| Compound | Case | Functional | Remark | Core-electron binding energy shift ΔCEBE of O 1s from the O mean in the defect-free film [eV] |
|---|---|---|---|---|
| InGaZnO₄ (amorphous) | O atom (neighbours Zn at 1.94 Å (which has 5 O), Zn at 2.06 Å (4 O), In at 2.08 Å (5 O), In at 2.17 Å (5 O)), defect-free, quenched sample 1 | HSE06 ΔSCF on r2SCAN geometries | not checked against measurements; a learned potential made the glass | -0.02 |